Calculations on AlFBrI (space group R3m) (on the lattice of ScFBrI) with HSE06+D3 yield a lowest optical phonon frequency at Γ (imaginary shown as negative) of -222.4 cm-1.
With r²SCAN, we obtain for CaZrF6 (space group #148) (on the lattice of CaTiF6) a total (electronic + ionic) dielectric constant of 5.8.
Calculations on LiCu2SbS4 (space group #82) with HSE06 (remark: doubtful) yield an electron effective mass of 0.26 m₀.
Calculations on MgLu2O4 (space group #64) with optB88-vdW yield a theoretical lowest direct band-gap energy E_dir of 3.881 eV.
With PET-OMAD-S (machine-learned potential), we obtain for Sr2HfS4 (space group Pbam) a bulk modulus B of 57 GPa.
Calculations on Al6P5As (space group P-4m2) (+1.6% uniaxial strain along [001], other dimensions held) with RS-DDH yield a theoretical energy gap of 2.08 eV.
Calculations on K2SrCdCl6 (space group #225) with optB88-vdW yield a lowest optical phonon frequency at Γ (imaginary shown as negative) of -72.69 cm-1.
With PET-OMat-S (machine-learned potential), we obtain for Y2Pt2Te (space group #187) a lowest optical phonon frequency at Γ (imaginary shown as negative) of 59.28 cm-1.